{"formula": "amorphous InGaZnO4", "case": "reaction Zn-O + CH3OH → Zn-OCH3 + H-O of one molecule with one Zn-O bond, at one 1.97 Å bond picked for a low transition state, with the attacked Zn bonded to 4 O, and the leaving O to 2 Zn and 2 In at angles of 84°, 113° and 166° to the bond, with the molecule beside it, before it reacts", "xc": "r²SCAN+rVV10", "remark": "a learned potential made the glass; other bonds change too", "distance from the attacked Zn to the leaving O [Å]": 2.08, "distance from the attacked Zn to the molecule's O [Å]": 2.58, "distance from the molecule's O to the transferred H [Å]": 1.05, "distance from the leaving O to the transferred H [Å]": 1.47}